First-principles data

- Mo substituting for Rh at the Σ3 (111)[1-10] symmetric tilt grain boundary in RhAl with the CsCl structure, on the most open Rh site of the GB, 1 solute/0.61 nm²: DFT-r2SCAN (remark: not checked against measurements) segregation energy from substitutional solution in the RhAl bulk (negative when the solute is bound) -0.62 eV